adsorbed hydrogen atoms on the Al-terminated D0₂₃-ZrAl3(110) surface, 1.47 nm² cell by optB88-vdW//rev-vdW-DF2 (remark: not checked against measurements) → E_f per adsorbate at 0.7 nm⁻² (average, referenced to H2(g)) -0.28 eV, E_f per adsorbate at 4.1 nm⁻² (average, referenced to H2(g)) -0.25 eV, E_f per adsorbate at 6.1 nm⁻² (average, referenced to H2(g)) -0.22 eV, E_f per adsorbate at 8.2 nm⁻² (average, referenced to H2(g)) -0.21 eV, E_f per adsorbate at 12.2 nm⁻² (average, referenced to H2(g)) -0.13 eV, E_f per adsorbate at 20.4 nm⁻² (average, referenced to H2(g)) -0.08 eV
N,N'-dimethylacetamidinate on RuAl(110) with mixed Al–Ru termination, 1.77 nm² cell, Me-amd: N,N'-dimethylacetamidinate by optB88-vdW//rev-vdW-DF2 (remark: not checked against measurements; a forced packing, past saturation) → coverage-dependent average formation energy per adsorbate, θ = 3.9 nm⁻², relative to CH4, NH3 and H2 in the gas phase 3.27 eV
NH adsorbed on the η2-phase CuAl (001) surface, Al/Cu-terminated, in the b < c < a cell setting, 1.23 nm² cell by RPBE//rev-vdW-DF2 (remark: not checked against measurements; the surface itself rearranges; lies above a mixture of thinner and denser layers in rev-vdW-DF2) → average formation energy per adsorbate at a coverage of 2.4 nm⁻², relative to gas-phase NH3 and H2 -0.02 eV, average formation energy per adsorbate at a coverage of 4.1 nm⁻², relative to gas-phase NH3 and H2 -0.14 eV, average formation energy per adsorbate at a coverage of 6.5 nm⁻², relative to gas-phase NH3 and H2 -0.23 eV
adlayer of iPr-amd on Al-terminated Ni2Al3(10-11), 1.93 nm² cell, iPr-amd: N,N'-diisopropylacetamidinate by r2SCAN+rVV10//rev-vdW-DF2 (remark: not checked against measurements) → coverage-dependent average formation energy per adsorbate, θ = 0.5 nm⁻², relative to CH4, NH3 and H2 in the gas phase 5.02 eV, coverage-dependent average formation energy per adsorbate, θ = 1.0 nm⁻², relative to CH4, NH3 and H2 in the gas phase 5.05 eV, coverage-dependent average formation energy per adsorbate, θ = 1.6 nm⁻², relative to CH4, NH3 and H2 in the gas phase 5.20 eV, coverage-dependent average formation energy per adsorbate, θ = 2.1 nm⁻², relative to CH4, NH3 and H2 in the gas phase 5.32 eV
an adlayer of MeCp on Rh(100), 1.16 nm² cell by optB88-vdW//rev-vdW-DF2 (remark: not checked against measurements) → average formation energy per adsorbate at a coverage of 0.9 nm⁻², relative to gas-phase CH4 and H2 3.67 eV, average formation energy per adsorbate at a coverage of 1.7 nm⁻², relative to gas-phase CH4 and H2 3.72 eV, average formation energy per adsorbate at a coverage of 2.6 nm⁻², relative to gas-phase CH4 and H2 3.95 eV, average formation energy per adsorbate at a coverage of 3.4 nm⁻², relative to gas-phase CH4 and H2 4.35 eV
adsorbate layer of N(CH3)2 on NiAl(100) with Al termination, 1.0 nm² cell by optB88-vdW//rev-vdW-DF2 (remark: not checked against measurements; a forced packing, past saturation) → coverage-dependent average formation energy per adsorbate, θ = 7.0 nm⁻², relative to CH4, NH3 and H2 in the gas phase 1.68 eV
C adatom overlayer on Ir(100), 1.19 nm² cell by RPBE//rev-vdW-DF2 (remark: the surface itself rearranges; a forced packing, past saturation) → average formation energy per adsorbate at a coverage of 15.9 nm⁻², relative to gas-phase CH4 and H2 2.39 eV
adlayer of Al(CH3) on Al/Cu-terminated θ-CuAl2(101), 1.41 nm² cell by rev-vdW-DF2 (remark: not checked against measurements; at best metastable in rev-vdW-DF2) → average formation energy per adsorbate at a coverage of 11.4 nm⁻², relative to bulk Al and gas-phase CH4 and H2 0.60 eV
CH3O on Ti5Si3(0001) with mixed Si/Ti termination, 1.44 nm² cell by rev-vdW-DF2 (remark: not checked against measurements; the surface itself rearranges; the program warned about an electronic state) → coverage-dependent average formation energy per adsorbate, θ = 9.7 nm⁻², relative to CH4, H2O and H2 in the gas phase -0.06 eV